DFT results

According to r2SCAN-D4//ωB97X-D3(BJ), the gas-phase dissociative electron attachment e⁻ + Ru(allyl)Cl(CO) → RuCl(CO)⁻ + allyl (remark: not checked against measurements) has a thermochemical threshold energy at 0 K of 0.75 eV. According to r2SCAN-D4//ωB97X-D3(BJ), the gas-phase dissociative electron attachment e⁻ + SiMe(NHMe) → SiMe + NHMe⁻ (remark: not checked against measurements) has a thermochemical threshold energy at 0 K of 3.83 eV. At the PBE0-D3(BJ)//ωB97X-D3(BJ) level, gas-phase dissociative attachment (e + GaH₂(OH) → OH⁻ + GaH₂) (remark: not checked against measurements) shows a thermochemical threshold energy at 0 K of 2.86 eV. At the B2GP-PLYP-D3(BJ)//ωB97X-D3(BJ) level, fragmentation of a free In(NH₂) molecule into In⁺ + NH₂⁻ by inelastic electron scattering (remark: not checked against measurements) shows a thermochemical threshold energy at 0 K of 8.14 eV. According to ωB97M-V//ωB97X-D3(BJ), the dipolar dissociation (DD) channel e⁻ + Ir(OAc)₃ → [OAc]⁻ + [Ir(OAc)₂]⁺ + e⁻ (gas phase) (remark: not checked against measurements) has a thermochemical threshold energy at 0 K of 8.20 eV. At the ωB97M-V//ωB97X-D3(BJ) level, gas-phase dissociative attachment (e + CF₃CH₂CHF₂ → CHF₂⁻ + CF₃CH₂) (parent molecule: 1,1,1,3,3-pentafluoropropane) (remark: not checked against measurements) shows a thermochemical threshold energy at 0 K of 3.32 eV. At the ωB97M-V//ωB97X-D3(BJ) level, the gas-phase ion-pair formation e⁻ + Ni(CO)2(NCMe) → Ni(CO)2⁻ + MeCN⁺ + e⁻ (NCMe: acetonitrile) (remark: not checked against measurements; the double hybrid and the other functionals disagree) shows a thermochemical threshold energy at 0 K of 12.30 eV. At the ωB97M-V//ωB97X-D3(BJ) level, the gas-phase dissociative electron attachment e⁻ + IrCp(CNMe) → IrCp⁻ + CNMe (CNMe: methyl isocyanide) (remark: not checked against measurements; a ground state's spin is unsure) shows a thermochemical threshold energy at 0 K of 1.70 eV. According to r2SCAN-D4//ωB97X-D3(BJ), the gas-phase ion-pair formation e⁻ + ZrOF2 → ZrOF⁺ + F⁻ + e⁻ (remark: not checked against measurements) has a thermochemical threshold energy at 0 K of 10.36 eV. At the CCSD(T)//ωB97X-D3(BJ) level, gas-phase dissociative attachment (e + Bi(SiH₃)₂ → SiH₃⁻ + Bi(SiH₃)) (remark: not checked against measurements) shows a thermochemical threshold energy at 0 K of 0.50 eV. According to r2SCAN-D4//ωB97X-D3(BJ), the gas-phase dissociative electron attachment e⁻ + SnMeEt → SnMe⁻ + C2H5 (remark: not checked against measurements) has a thermochemical threshold energy at 0 K of 0.90 eV. According to PBE0-D3(BJ)//ωB97X-D3(BJ), the gas-phase dissociative electron attachment e⁻ + SnCl2(NMe2) → SnCl2 + NMe2⁻ (remark: not checked against measurements) has a thermochemical threshold energy at 0 K of 0.65 eV. According to r2SCAN-D4//ωB97X-D3(BJ), dissociative electron attachment to gas-phase Rh(SiH₃) giving SiH₃⁻ and Rh (remark: not checked against measurements; a ground state's spin is unsure; an atom's spin-orbit lowering may be too small) has a thermochemical threshold energy at 0 K of 1.59 eV. According to r2SCAN-D4//ωB97X-D3(BJ), the gas-phase dissociative ionization e⁻ + AlMe2(NiPr2) → AlMe(NiPr2) + CH3⁺ + 2 e⁻ (remark: not checked against measurements) has a thermochemical threshold energy at 0 K of 13.40 eV. At the CCSD(T)//ωB97X-D3(BJ) level, the gas-phase dissociative electron attachment e⁻ + borazine → H5B3N3⁻ (SMILES [B]1NBNBN1) + H (remark: not checked against measurements) shows a thermochemical threshold energy at 0 K of 4.28 eV. At the r2SCAN-D4//ωB97X-D3(BJ) level, the gas-phase ion-pair formation e⁻ + 1,4-C6H4F2 → C6H4F⁺ (SMILES Fc1cc[c]cc1) + F⁻ + e⁻ (parent molecule: 1,4-difluorobenzene) (remark: not checked against measurements) shows a thermochemical threshold energy at 0 K of 10.61 eV. According to ωB97M-V//ωB97X-D3(BJ), the gas-phase dissociative electron attachment e⁻ + Zn(OH)(dmap) → Zn(OH)⁻ + dmap (dmap: 1-dimethylamino-2-propoxo) (remark: not checked against measurements) has a thermochemical threshold energy at 0 K of 2.67 eV. According to ωB97M-V//ωB97X-D3(BJ), InF₂⁺ formation from gas-phase InF₃ (e⁻ + InF₃ → InF₂⁺ + F + 2e⁻) (remark: not checked against measurements) has a thermochemical threshold energy at 0 K of 13.34 eV. At the PBE0-D3(BJ)//ωB97X-D3(BJ) level, the ion-pair channel e⁻ + C₂F₅CH₂OH(g) → CF₃CF₂CH₂⁺(g, rearranged) + OH⁻(g) + e⁻ (parent molecule: 2,2,3,3,3-pentafluoro-1-propanol) (remark: not checked against measurements) shows a thermochemical threshold energy at 0 K of 10.37 eV. According to ωB97M-V//ωB97X-D3(BJ), the gas-phase ion-pair formation e⁻ + RhH(CO)4 → RhH(CO)3⁻ + CO⁺ + e⁻ (remark: not checked against measurements) has a thermochemical threshold energy at 0 K of 13.88 eV. At the PBE0-D3(BJ)//ωB97X-D3(BJ) level, the dipolar dissociation (DD) channel e⁻ + PtOF → O⁻ + [PtF]⁺ + e⁻ (gas phase) (remark: not checked against measurements; a ground state's spin is unsure) shows a thermochemical threshold energy at 0 K of 12.87 eV. At the r2SCAN-D4//ωB97X-D3(BJ) level, the gas-phase dissociative ionization e⁻ + SiCl4(NHMe2) → SiCl4⁺ + HNMe2 + 2 e⁻ (remark: not checked against measurements) shows a thermochemical threshold energy at 0 K of 11.28 eV. At the ωB97M-V//ωB97X-D3(BJ) level, the gas-phase dissociative ionization e⁻ + GeMe3(NHtBu) → GeMe2(NHtBu) + CH3⁺ + 2 e⁻ (remark: not checked against measurements) shows a thermochemical threshold energy at 0 K of 13.05 eV. At the PBE0-D3(BJ)//ωB97X-D3(BJ) level, the gas-phase electron-impact dissociative ionization GeClI₂ + e⁻ → I⁺ + GeClI + 2e⁻ (remark: not checked against measurements) shows a thermochemical threshold energy at 0 K of 11.46 eV. At the PBE0-D3(BJ)//ωB97X-D3(BJ) level, the gas-phase dissociative electron attachment e⁻ + MoOCl(OEt) → MoO(OEt)⁻ + Cl (remark: not checked against measurements) shows a thermochemical threshold energy at 0 K of 3.52 eV. At the r2SCAN-D4//ωB97X-D3(BJ) level, the gas-phase dissociative ionization e⁻ + Hdmae → CH2NMe2⁺ + CH2OH + 2 e⁻ (parent molecule: 2-dimethylaminoethanol) shows a thermochemical threshold energy at 0 K of 8.69 eV. At the r2SCAN-D4//ωB97X-D3(BJ) level, the gas-phase dissociative ionization e⁻ + CuH(vtms) → Cu(vtms)⁺ (rearranged) + H + 2 e⁻ (vtms: vinyltrimethylsilane) (remark: not checked against measurements) shows a thermochemical threshold energy at 0 K of 9.15 eV. According to PBE0-D3(BJ)//ωB97X-D3(BJ), the gas-phase dissociative electron attachment e⁻ + AlMe(OH2) → Al(OH2)⁻ (rearranged) + CH3 (remark: not checked against measurements) has a thermochemical threshold energy at 0 K of 0.22 eV. According to B2GP-PLYP-D3(BJ)//ωB97X-D3(BJ), the gas-phase dissociative ionization e⁻ + Me2NNH2 → NMe2 + NH2⁺ + 2 e⁻ (parent molecule: 1,1-dimethylhydrazine) (remark: this method's mean absolute error is over its lab check's limit) has a thermochemical threshold energy at 0 K of 13.57 eV. According to r2SCAN-D4//ωB97X-D3(BJ), the gas-phase dissociative ionization e⁻ + Ga(NEt2)2 → Ga(NEt2)⁺ + NEt2 + 2 e⁻ (remark: not checked against measurements) has a thermochemical threshold energy at 0 K of 8.17 eV. According to B2GP-PLYP-D3(BJ)//ωB97X-D3(BJ), the gas-phase ion-pair formation e⁻ + YH(OEt)2 → Y(OEt)2⁺ + H⁻ + e⁻ (remark: not checked against measurements) has a thermochemical threshold energy at 0 K of 7.68 eV. At the r2SCAN-D4//ωB97X-D3(BJ) level, the gas-phase ion-pair formation e⁻ + Si(NMe2)3(OMe) → Si(NMe2)3⁺ + OCH3⁻ + e⁻ (remark: not checked against measurements) shows a thermochemical threshold energy at 0 K of 8.42 eV.